Simulation summary

1. Ga1 Li1 S2 (Pmn2_1), (100) slab, 13.3 Å film: HSE06@PBE valence band maximum below the vacuum level 6.78 eV
2. Hf2 Mg1 O5 (Cmcm), (001) slab, 10.4 Å film: LDA valence band maximum below the vacuum level 5.61 eV
3. Br1 P1 Pt2 (R3m), free-standing 2D crystal, 1 layer: PBE+rVV10L (remark: doubtful) valence band maximum below the vacuum level 5.55 eV
4. S1 Se1 W1, Cr substituting for W in a sheet, 8.33% Cr: LAK (remark: doubtful) valence band maximum below the vacuum level 5.18 eV
5. Al1 B1 N2 (P3m1), (11-20) slab, 5.7 Å film: vdW-DF valence band maximum below the vacuum level 5.18 eV
6. ordered Sn0.25Si0.25Ge0.5 (P3m1), (11-20) slab, 4.1 Å film, hydrogen-capped: GGA-PBEsol valence band maximum below the vacuum level 5.40 eV
7. PbFCl-type SrFBr, (100) slab, 10.4 Å film: PBE0@PBE valence band maximum below the vacuum level 7.06 eV
8. ordered ZnS0.5Te0.5 (P3m1), (11-20) slab, 8.1 Å film: revPBE valence band maximum below the vacuum level 5.40 eV
9. ordered Ga0.5Al0.5N (P4/mmm), (110) slab, 18.6 Å film: GGA-PBEsol valence band maximum below the vacuum level 4.40 eV
10. ordered GaTe0.5Se0.5 (R3m), free-standing 2D crystal, 2 layers: r²SCAN+rVV10 (remark: doubtful) valence band maximum below the vacuum level 5.70 eV
11. ordered W0.5Mo0.5S2 (Pmmn), free-standing 2D crystal, 3 layers: GGA-PBE valence band maximum below the vacuum level 5.22 eV
12. orthorhombic Sr2Si, (010) slab, 10.3 Å film: HSEsol valence band maximum below the vacuum level 2.75 eV
13. Al1 N3 Sc2 (Cmc2_1), (100) slab, 10.6 Å film: PW91 valence band maximum below the vacuum level 2.75 eV
14. ordered Cd0.5Zn0.5S (P3m1), (11-20) slab, 7.9 Å film: PBE+D3(BJ) valence band maximum below the vacuum level 6.11 eV
15. ordered Cd0.5Hg0.5S (Pmn2_1), (110) slab, 14.6 Å film: HSE06@PBE valence band maximum below the vacuum level 6.34 eV
16. ordered Zr0.5Ti0.5O2 (Pc), (010) slab, 9.9 Å film: GGA-PBEsol valence band maximum below the vacuum level 7.58 eV
17. C1 O4 Sn1 (I-4), (100) slab, 9.7 Å film: PBE+D3 valence band maximum below the vacuum level 8.44 eV
18. zinc-blende AlAs (F-43m), (110) surface, 6.0 Å film: WC valence band maximum below the vacuum level 5.28 eV [observed: AlAs (F-43m): ionisation energy = 6 eV]
19. ordered Sn0.5Ge0.5 (P6_3mc), (10-10) slab, 7.5 Å film, hydrogen-capped: GGA-PBEsol valence band maximum below the vacuum level 4.50 eV
20. delafossite CuGaO2 (R-3m), (11-20) surface, 5.9 Å film: GGA-PBEsol valence band maximum below the vacuum level 4.89 eV
21. Ge2 N2 O1 (Cmc2_1), (010) slab, 11.6 Å film: GGA-PBEsol valence band maximum below the vacuum level 6.66 eV
22. K4PtPd (R-3m), (11-20) surface, 10.7 Å film: GGA-PBEsol valence band maximum below the vacuum level 2.98 eV
23. beta-Ge3N4 (P6_3/m), (0001) slab, 7.7 Å film: GGA-PBEsol valence band maximum below the vacuum level 5.99 eV
24. hexagonal GaS, free-standing 2D crystal, 3 layers: optB88-vdW valence band maximum below the vacuum level 5.91 eV [observed: GaS (P63/mmc): ionisation energy = 6.5 eV]
25. Pt3 S2 Se6 Sn1 (P2/m), free-standing 2D crystal, 1 layer: PBE+D3(BJ) valence band maximum below the vacuum level 5.39 eV
26. B1 CaSe, (110) slab, 4.2 Å film: GGA-PBE valence band maximum below the vacuum level 4.95 eV
27. ordered AlSe0.5S0.5 (R3m), free-standing 2D crystal, 3 layers: GGA-PBEsol (remark: doubtful) valence band maximum below the vacuum level 5.62 eV
28. ordered Mg0.5Zn0.5O (R3m), (11-20) slab, 8.1 Å film: BLYP valence band maximum below the vacuum level 5.27 eV
29. Bi1 Sb1 Se1 Te2 (Pm), free-standing 2D crystal, 1 layer: LDA (remark: doubtful) valence band maximum below the vacuum level 5.86 eV
30. rock-salt NaI, (110) slab, 4.5 Å film: GGA-PBEsol valence band maximum below the vacuum level 5.82 eV [observed: NaI (Fm-3m): ionisation energy = 7.3 eV (photoemission threshold)]
31. Mo1 S2, free-standing 2D crystal: GGA-PBE valence band maximum below the vacuum level 5.95 eV
32. Al3 As1 N2, thin film exposing the (100) face, about 10 Å thick (on the ordered crystal's own axes): PBE+D4 valence band maximum below the vacuum level 5.19 eV